formula & symmetry & method & G-modulus [GPa] & Young modulus [GPa] \\
\hline
AgAlTeS & Cc, #9 & r2SCAN+rVV10 & 18 & 49 \\
Ti$_{8}$Nb$_{2}$CrSb$_{5}$ & I422, #97 & GGA-PBEsol & 66 & 171 \\
Lu$_{3}$Th & P6$_{3}$/mmc, #194 & r²SCAN & 30 & 75 \\
Mn$_{2}$VAl & Fm$\bar{3}$m, #225 & r²SCAN & 82 & 195 \\
InSnSe$_{3}$ & P$\bar{3}$1m, #162 & r2SCAN+rVV10 & 12 & 32 \\
RuPt8 & I4/mmm & r²SCAN & 81 & 221 \\
GaHf$_{3}$N$_{4}$ & Pm$\bar{3}$m, #221 & r2SCAN+rVV10 & 132 & 337 \\
NiRhAs & P4/nmm & r²SCAN & 71 & 192 \\
B2 AuCd & Pm$\bar{3}$m, #221 & r²SCAN & 15 & 42 \\
ordered Hg$_{0.5}$Cd$_{0.5}$Se & P$\bar{4}$m2, #115 & r2SCAN+rVV10 & 13 & 37 \\
Rb$_{2}$AlF$_{5}$ & Pnma, #62 & r²SCAN & 24 & 61 \\
HoCu2Si2 & I4/mmm & r²SCAN & 80 & 199 \\